r2SCAN gives a (110) slab of manganese palladium antimonide (MnPdSb4) (space group P2/m) (outermost layer 2 Sb, subsurface MnPd) a work function of 4.71 eV.
r2SCAN predicts that the (001) surface of LuPd2Si2 (space group I4/mmm) (ending in half a plane of Si over Lu) has a work function of 4.46 eV.
r2SCAN predicts that intermetallic LaPdIn2 (001) (space group Cmcm) (outermost layer LaPd, subsurface In) has a work function of 2.77 eV.
r2SCAN gives intermetallic Th2Pd2In (110) (space group P4/mbm) (outermost layer Pd, subsurface Th2Pd2) a work function of 4.01 eV.
r2SCAN predicts that intermetallic Sc2ZrCu (100) (space group P4/mmm) (outermost layer 2 Sc, subsurface ZrCu) has a work function of 3.10 eV.
r2SCAN predicts that CRu2Si2Y2 (100) (space group C2/m) (outermost layer half a layer of C, subsurface Y) has a work function of 2.93 eV.
r2SCAN predicts that Heusler DyPd2Sn (111) (outermost layer Pd, subsurface Sn) has a work function of 4.46 eV.
r2SCAN gives intermetallic NdAu3Al7 (01-12) (space group R-3c) (outermost layer half a layer of Al, subsurface Al and AuAl) a work function of 4.35 eV.
r2SCAN gives a (001) slab of niobium iridium indium antimonide (Nb2Ir2InSb) (space group I-42d) (outermost layer 2 Ir, subsurface Nb2InSb) a work function of 4.34 eV.
r2SCAN predicts that D023-Ga3Zr (114) (outermost layer Ga3Zr, subsurface Ga3Zr) has a work function of 4.17 eV.
r2SCAN gives intermetallic Mn5Co (110) (space group Cmmm) (outermost layer Mn, subsurface Co) a work function of 3.89 eV.
r2SCAN predicts that the (100) surface of Zr6Ru7Al16 (space group Fm-3m) (ending in Zr4Ru3 over 4 Al) has a work function of 3.70 eV.
r2SCAN predicts that intermetallic NiRh4Al3 (101) (space group P4/mmm) (outermost layer 2 Rh, subsurface 2 Al) has a work function of 4.55 eV.
r2SCAN predicts that the (110) surface of Gd3Sn7 (space group Cmmm) (ending in Sn over Gd, Sn, Sn, Gd, Sn and Sn) has a work function of 3.88 eV.
r2SCAN gives a (110) slab of calcium indium oxide (Ca7In3O2) (space group Cmmm) (outermost layer half a layer of Ca, subsurface CaO, Ca and In) a work function of 2.66 eV.
r2SCAN gives a (10-11) slab of scandium iron germanide (ScFe6Ge4) (space group R-3m) (outermost layer half a layer of Sc, subsurface FeGe) a work function of 3.87 eV.
r2SCAN gives a (100) slab of bismuth scandium sulfide (BiSc6S4) (space group Cmcm) (outermost layer BiSc6S4, subsurface BiSc6S4) a work function of 3.08 eV.
r2SCAN predicts that a (10-11) slab of tantalum nickel phosphide (TaNiP8) (space group P-31c) (outermost layer half a layer of P, subsurface 3 P) has a work function of 5.05 eV.
r2SCAN gives the (100) surface of PdSe (space group P42/m) (ending in Pd over 2 Se) a work function of 5.05 eV.
r2SCAN predicts that intermetallic Ba8Pt5 (010) (space group Amm2) (outermost layer Pt, subsurface Ba) has a work function of 2.20 eV.
r2SCAN predicts that the (110) surface of Sc4O (space group Cmce) (ending in half a plane of O over 2 Sc) has a work function of 3.36 eV.
r2SCAN gives a (112) slab of platinum antimonide (Pt3Sb) (space group I4/mmm) (outermost layer 2 Pt, subsurface Pt) a work function of 5.17 eV.
r2SCAN gives Co2O5P (001) (space group I41/amd) (outermost layer half a layer of Co, subsurface 2 O) a work function of 5.43 eV.
r2SCAN gives a (101) slab of lanthanum rhodium silicide (LaRh2Si2) (space group I4/mmm) (outermost layer half a layer of La, subsurface Rh) a work function of 2.68 eV.